Formula & Space group & Case & Theory & Remark & N(EF) [states/(eV atom)] \\
\hline
Os & P63/mmc & free-standing 0.95 nm diameter [10-10] nanowire, 24 atoms per repeat & RPBE on rescaled r2SCAN geometries & functionals differ widely on its moments & 1.22 \\